DFT results

Task: estimate the rev-vdW-DF2//r²SCAN+rVV10 result for the etch step *NH2 + *NH → *N + NH3(g) (NH3 forming from NH2 and a neighbouring NH; once the site has reacted with 3 HCl) on bare TiN(100) (1.16 nm² cell) (remark: not checked against measurements; its electronic state is in doubt; the initial surface may have a lower form; the reference surface relaxed to a lower form).
Answer: reaction energy to the adsorbed products, before desorption -1.16 eV

Task: estimate the RPBE//rev-vdW-DF2 result for the reaction CH3CO* → CH3C* + O* on Ir(100) (remark: not checked against measurements).
Answer: reaction energy with each species adsorbed separately -0.12 eV

Q: What does RPBE//r²SCAN+rVV10 give for the ligand transfer F* + Ga(NMe2)3 → NMe2* + GaF(NMe2)2, which hands NMe2 to a top Al atom (originally bonded to 5 F) on α-AlF3(01-12) at its fivefold site (1.92 nm² cell) (remark: not checked against measurements; other bonds change too)?
A: The reaction energy at infinite separation of both reactants and products is 1.02 eV and the reaction energy of the product desorption step is 0.15 eV.

Task: estimate the rev-vdW-DF2//r²SCAN+rVV10 result for the reaction O-H* + Si2Cl6 → O-Si(SiCl3)Cl2* + HCl (first ligand exchange; SiCl3 = trichlorosilyl) on hydroxylated m-ZrO2(-111) with 2.3 terminal OH, 2.3 bridging OH and 2.3 H2O per nm² (1.33 nm² supercell) (remark: not checked against measurements; other bonds change too).
Answer: energy of reaction ΔEr (reactants and products both separated) -0.63 eV, reaction energy from isolated reactants to adsorbed products (before desorption) -1.13 eV and energy cost of releasing the product molecule from the surface into the gas phase 0.50 eV

Task: estimate the r²SCAN on r²SCAN+rVV10 geometries result for the reaction Sn-O + HBr → Sn-Br + H-O of one molecule with one Sn-O bond in amorphous-phase SnO2 (scission of one 1.98 Å bond chosen for its low-energy product, with 6 O around the attacked tin and 2 Sn subtending 125° at the leaving oxygen) (remark: the same calculation in r2SCAN+rVV10 missed its lab check on reaction energies; a learned potential made the glass; other bonds change too; the search is unsure in glasses with a metal; the molecule falls apart with no barrier; includes a lasting rearrangement of the glass).
Answer: ΔEr with respect to the isolated gas molecule and the empty glass host (exothermic if < 0) 0.43 eV

Task: estimate the r²SCAN+rVV10//rev-vdW-DF2 result for the reaction CO2* → CO* + O* on Al-terminated NiAl(100) (remark: not checked against measurements).
Answer: reaction energy with each species adsorbed separately -0.74 eV

Task: estimate the rev-vdW-DF2//r²SCAN+rVV10 result for the reaction Sb (adatom) + Si (top layer) → Sb (top layer) + Si (adatom) (an adatom's exchange into the top layer) on biaxially strained (−1.5%) clean Si(001)-(2×1) (2.29 nm² surface cell) (remark: not checked against measurements).
Answer: energy change of the reaction -0.28 eV

Q: What does rev-vdW-DF2 on r²SCAN+rVV10 geometries give for the reaction Si-O + H2S → Si-SH + H-O of one molecule with one Si-O bond in Si32P4O74 model of phosphosilicate glass with one phosphorus atom per eight silicon atoms (mean from a sample of 3 typical bonds) (remark: the same calculation in r2SCAN+rVV10 missed its lab check on reaction energies; the glass is a bond-switching model)?
A: The ΔEr with respect to the isolated gas molecule and the empty glass host (exothermic if < 0) is 1.25 eV.

Task: estimate the RPBE//rev-vdW-DF2 result for Br abstraction from ZrBr4* by adsorbed Al(N(CH3)2)2, giving Al(N(CH3)2)2Br* and ZrBr3*, on D023-structured ZrAl3(110) with Al termination (remark: this method puts whole depositions too far uphill).
Answer: reaction energy with each species adsorbed separately 0.38 eV

Q: What does RPBE//rev-vdW-DF2 give for CH3OH* → CH3* + OH* on N(CH3)2/Mo(110) (N(CH3)2 precoverage = 4.5 nm⁻²) (surface cell area 1.12 nm²) (remark: not checked against measurements; the layer rearranges into a higher form than its reference, and a lower one may exist)?
A: The reaction energy with each species adsorbed separately is -0.70 eV.

Q: What does rev-vdW-DF2 give for the elementary step Al(C2H5)Cl* → Al(C2H5)* + Cl* at the Al/Ru-terminated (110) surface of RuAl (remark: this method puts whole depositions too far uphill)?
A: The reaction energy with each species adsorbed separately is -0.03 eV.

Task: estimate the optB88-vdW//rev-vdW-DF2 result for the reaction CoCl2* + Si* → CoCl* + SiCl* on Co/Si-terminated CoSi(100) precovered with 13.7 Si per nm² (surface cell area 1.17 nm²) (remark: this method puts whole depositions too far uphill; it may split as it lands; the surface itself rearranges; the layer rearranges into a higher form than its reference, and a lower one may exist).
Answer: reaction energy with each species adsorbed separately -0.76 eV

Task: estimate the r²SCAN+rVV10//rev-vdW-DF2 result for the reaction Ti(cyclo[CCHCHCHCH])* → Ti* + cyclo[CCHCHCHCH]* on Si/Ti-terminated Ti5Si3(0001) (remark: this method puts whole depositions too far uphill; run without spin, with rev-vdW-DF2's change with spin added; the program warned about an electronic state).
Answer: reaction energy with each species adsorbed separately 0.43 eV

Q: What does RPBE//rev-vdW-DF2 give for the dissociation of adsorbed MoOBr2 into adsorbed MoOBr and Br on Mo/Si-terminated tetragonal MoSi2(110) (remark: this method puts whole depositions too far uphill)?
A: The reaction energy with each species adsorbed separately is -0.12 eV.

Task: estimate the HSE06-D3(BJ)//r²SCAN+rVV10 result for the reaction GaCl3(g) → GaCl2* + Cl* (dissociative adsorption; GaCl2 goes to the Al rest atom and Cl to the Al adatom) at an adatom and the nearest rest atom (bare Al and bare Al) on clean Al-adatom AlN(0001)-(2×2) surface (1.00 nm² surface cell) (remark: not checked against measurements; other bonds change too).
Answer: reaction energy from separated reactants to product -4.46 eV

Task: estimate the rev-vdW-DF2//r²SCAN+rVV10 result for the reaction O-VO(OiPr)2* → O-VO(OH)(OiPr)* + MeCH=CH2 (alkene elimination; following O-H* + VO(OiPr)3 → O-VO(OiPr)2* + iPrOH; the grafted V is bonded to one O of the surface) on α-cristobalite SiO2(101) with 4.9 single Si-OH groups per nm² (1.63 nm² surface cell) (remark: not checked against measurements).
Answer: ΔE_rxn (separated products) 1.19 eV, overall reaction energy to separated products, best site found 0.95 eV, reaction energy to the adsorbed products, before desorption 0.72 eV and E_des (product) 0.47 eV